With HSE, we obtain for amorphous aluminum silicon oxynitride (Al0.56Si0.44O1.474N0.164) (remark: a learned potential made the glass) a calculated gap with tail states of 4.70 eV. Calculations on amorphous SiTaOx (Si:Ta = 77:23) with HSE (remark: a learned potential made the glass) yield a calculated gap with tail states of 5.43 eV. Calculations on amorphous Si42Mg38Ta20 oxynitride with 24% N with r²SCAN (remark: a learned potential made the glass) yield a calculated gap with tail states of 3.16 eV. With HSE, we obtain for amorphous La0.59Al0.32Si0.09Ox (remark: a learned potential made the glass) a calculated gap with tail states of 5.11 eV. Calculations on amorphous SiLaOx (Si:La = 94:6) with HSE (remark: a learned potential made the glass) yield a calculated gap with tail states of 6.17 eV. With r²SCAN, we obtain for amorphous Si0.7Mg0.3Ox (remark: a learned potential made the glass) a calculated gap with tail states of 4.40 eV. Calculations on amorphous Al0.5La0.26Sc0.12Si0.12Ox with HSE (remark: a learned potential made the glass) yield a calculated gap with tail states of 5.45 eV. Calculations on amorphous La0.47Si0.47Ta0.06Ox with HSE (remark: a learned potential made the glass) yield a calculated gap with tail states of 5.56 eV.